Computed values

InS (Pnnm), [010], [001] shear strain component = +3% by r²SCAN => mean distance to the closest neighbouring atom 2.526 Å, minimum first-shell coordination distance d$_{min}$ of In 2.526 Å, maximum first-shell bond length around indium 2.802 Å
CdI2-type SiS$_{2}$ (P-3m1), [0001], [1-100] shear strain component = +6.75% by HSE06+D3 => mean distance to the closest neighbouring atom 2.286 Å, minimum first-shell coordination distance d$_{min}$ of S 2.286 Å, maximum first-shell bond length around sulfur 2.291 Å
Ca6Pt2Au (P-31m), on the lattice of Sr6Pt2Au by GGA-PBEsol => mean distance to the closest neighbouring atom 2.942 Å, mean distance between the calcium site and the 3 closest atoms 3.006 Å
ordered Sn$_{0.6}$Ge$_{0.1}$Si$_{0.3}$ (R3m), biaxially strained by +3% in the (0001) plane, cell otherwise fixed by r²SCAN => mean distance to the closest neighbouring atom 2.648 Å, minimum first-shell coordination distance d$_{min}$ of Si 2.425 Å, maximum first-shell bond length around silicon 2.707 Å
Sn$_{3}$S$_{2}$Te (Immm), cell parameters taken from Pb$_{3}$S$_{2}$Te by r²SCAN => mean distance to the closest neighbouring atom 2.995 Å, mean distance between the tin site and the 6 closest atoms 3.090 Å
CuAgAl2Te4 (P1), +3% equibiaxial strain in (001), other strain components zero by HSE => mean distance to the closest neighbouring atom 2.637 Å, minimum first-shell coordination distance d$_{min}$ of Al 2.542 Å, maximum first-shell bond length around aluminum 2.887 Å
Ga$_{3}$Ir$_{3}$NbTa$_{2}$ (Amm2), cell parameters taken from Ta$_{2}$NbIr$_{3}$Al$_{3}$ by r²SCAN => mean distance to the closest neighbouring atom 2.664 Å, mean distance between the gallium site and the 12 closest atoms 2.818 Å
TiRuPt2Si5 (P3m1), +1.5% uniaxial strain along [0001], other dimensions held by r²SCAN => mean distance to the closest neighbouring atom 2.473 Å, minimum first-shell coordination distance d$_{min}$ of Pt 2.489 Å, maximum first-shell bond length around platinum 2.641 Å
SnNi$_{2}$Co (P4/mmm), cell parameters taken from RhNi$_{2}$Sn by GGA-PBEsol => mean distance to the closest neighbouring atom 2.661 Å, mean distance between the cobalt site and the 12 closest atoms 2.663 Å
hexagonal close-packed Ar by HSE06+D3 (remark: doubtful: two programs disagree under rVV10) => mean distance to the closest neighbouring atom 3.915 Å, unit-cell parameter a 3.917 Å, c-axis length 6.391 Å, shortest Ar–X distance (X any atom) 3.915 Å; vs observed: a = 3.76, c = 6.141 Å (β, hP2, below 83.8 K)
PdCu4 (P42/m), +2.4% biaxial strain in the (001) plane, other dimensions held by r²SCAN => mean distance to the closest neighbouring atom 2.568 Å, minimum first-shell coordination distance d$_{min}$ of Pd 2.583 Å, maximum first-shell bond length around palladium 2.764 Å
Pb$_{2}$TiCaO$_{6}$ (P4mm), cell parameters taken from BaTiPb$_{2}$O$_{6}$ by r²SCAN => mean distance to the closest neighbouring atom 2.089 Å, mean distance between the calcium site and the 12 closest atoms 2.932 Å
calcium ferrite-type Al$_{2}$CaO$_{4}$ (Pnma), biaxially strained by +3% in the (001) plane, cell otherwise fixed by r²SCAN => mean distance to the closest neighbouring atom 1.999 Å, minimum first-shell coordination distance d$_{min}$ of O 1.893 Å, maximum first-shell bond length around oxygen 2.070 Å
Pb$_{2}$NbS$_{5}$Se (P3m1), cell parameters taken from NbSn$_{2}$S$_{5}$Se by r2SCAN+rVV10 => mean distance to the closest neighbouring atom 2.602 Å, mean distance between the lead site and the 6 closest atoms 2.629 Å
wurtzite-stannite SnHgAg$_{2}$Se$_{4}$, ε = +3% along [010], all other strain components zero by r²SCAN => mean distance to the closest neighbouring atom 2.611 Å, minimum first-shell coordination distance d$_{min}$ of Ag 2.663 Å, maximum first-shell bond length around silver 2.716 Å
In$_{3}$Te$_{4}$ (R-3m), [11-20], [0001] shear strain component = +2.25% by r2SCAN+D3(BJ) => mean distance to the closest neighbouring atom 2.926 Å, minimum first-shell coordination distance d$_{min}$ of Te 2.860 Å, maximum first-shell bond length around tellurium 3.234 Å
C$_{2}$N$_{2}$ (Pbca), biaxially strained by +2% in the (001) plane, cell otherwise fixed by HSE06+D3 => mean distance to the closest neighbouring atom 1.153 Å, minimum first-shell coordination distance d$_{min}$ of N 1.153 Å, maximum first-shell bond length around nitrogen 1.153 Å
PbWS$_{2}$Se$_{2}$ (P3m1), cell parameters taken from WSnS$_{2}$Se$_{2}$ by r2SCAN+rVV10 => mean distance to the closest neighbouring atom 2.596 Å, mean distance between the lead site and the 6 closest atoms 2.620 Å
SbB3P3As (Cm), on the lattice of AlB3P3As by r²SCAN => mean distance to the closest neighbouring atom 2.059 Å, mean distance between the antimony site and the 4 closest atoms 2.503 Å
V$_{2}$C (P-3m1), cell parameters taken from Ta$_{2}$C by r²SCAN => mean distance to the closest neighbouring atom 2.075 Å, mean distance between the vanadium site and the 3 closest atoms 2.075 Å
Sn$_{3}$AuBa (I4mm), biaxially strained by -3% in the (001) plane, cell otherwise fixed by r²SCAN => mean distance to the closest neighbouring atom 2.901 Å, minimum first-shell coordination distance d$_{min}$ of Ba 3.646 Å, maximum first-shell bond length around barium 4.466 Å
ScSi$_{2}$ (Cmcm), cell parameters taken from ScGe$_{2}$ by r²SCAN => mean distance to the closest neighbouring atom 2.644 Å, mean distance between the silicon site and the 8 closest atoms 2.789 Å
SnInNiPd (P4mm), cell parameters taken from PdNiInBi by r²SCAN => mean distance to the closest neighbouring atom 2.676 Å, mean distance between the tin site and the 6 closest atoms 2.779 Å
GaY$_{3}$O$_{6}$ (Cmc2$_{1}$), biaxially strained by +2% in the (001) plane, cell otherwise fixed by HSE => mean distance to the closest neighbouring atom 2.043 Å, minimum first-shell coordination distance d$_{min}$ of Y 2.210 Å, maximum first-shell bond length around yttrium 2.654 Å